First-principles data

Task: estimate the PBEsol+DMFT result for ZrNiSi(001) surface (#129) (6.3 Å film).
Answer: largest long-lived d-shell local moment in the paramagnetic state 0.012 Bohr magnetons, max. instantaneous d moment 0.995 Bohr magnetons and quasiparticle mass enhancement 1.071